Crystal, Space group, Case, Theory, Theoretical E_gap [eV]
jadeite (NaAlSi2O6), C2/c, -, HSE06@PBE, 7.32
AgInNi, I4mm, "(100) surface plane, 9.4-Å-thick slab", r²SCAN, 0.00